DFT results

We ran r2SCAN+rVV10 on a free-standing (001) film of 6 cation layers cut from monoclinic (P21/c) ZrO2 (2×1 cell, bare, doped with 1 Ge for Zr per 54 Å² cell, dopants in the middle layers) (remark: not checked against measurements; the doped film is only metastable) and found that its mean effective coordination number (ECoN) of Ge is 4.9, its average Ge–ligand distance in the first coordination shell is 1.875 Å, its average Bader charge of Ge is 2.48 e and its average change in bond vectors far from the dopants is 0.04 Å.